Calculated properties

monoclinic ZrO2 [P21/c], F on O's site next to interstitial H, charge +1, spin 1/2, on the O site with 3 Zr at a mean 2.09 Å, about C1 symmetry, nucleus: Zr with 7 O at 2.07 to 2.31 Å, 3.31 Å from the atom with the most spin by PBEsol on HSE06 geometries (remark: hardly checked against measurements for such a metal; this charge is never the stable one; much of the isotropic part may be the PAW potential's error; the isotropic part is numerically unsure by about 3 MHz; the orbital term is left out, and may be large; the isotropic part lacks core polarization) -> isotropic hyperfine parameter a for zirconium-91 9.71 MHz